First-principles data

We ran HSE06 hybrid DFT on Bi replacing Nb in Ba$_2$LaNbO$_6$ (#12) (1/4 substitution) and found that its lattice parameter along the a axis is 10.54 angstrom, its b lattice parameter is 6.107 angstrom, its c-axis lattice parameter is 6.168 angstrom, its average bond length at the dopant site (6 nearest neighbors) is 2.086 angstrom and its change in average atomic volume is 1.278 %.
When Hf$_4$PtS$_{10}$ (#12) is calculated with DFT-LDA, the computed lowest direct bandgap is 1.100 eV.
We ran PET-OMat-S (machine-learned potential) on a neutral Al monovacancy (6-fold site) in Sc$_3$CoAl$_5$ (#38) (36-atom supercell, elemental reference states) and found that its ΔE$_f$ is 1.82 eV.
We ran vdW-DF-C09 on Au substituting for Si in Ba3SiO5 (I4/mcm) (1 in 4) and found that its computed maximum gap around the Fermi energy is 1.800 eV and its computed gap between the highest occupied and lowest unoccupied levels is 0.000 eV.
When Zr$_6$C$_5$O (#12) is calculated with r2SCAN meta-GGA, the average distance from C to its 6 nearest neighbors is 2.338 angstrom.
We ran r2SCAN meta-GGA on the (11-20) surface of YAgSe2 (P-3m1) (12.1 Å film) and found that its VBM depth below vacuum is 5.45 eV.
When 1T-NbS$_2$ is calculated with vdW-DF-C09, the density of states within about 0.4 eV of the Fermi energy is 0.533 states/eV per atom.
We ran DFT (PBEsol) on a (010)-oriented film of WIrCo$_2$ (~9 Å thick ({10-10} of the parent hexagonal lattice), outermost Ir replaced by Ni) and found that its net spin moment is 0.24 Bohr magnetons per atom.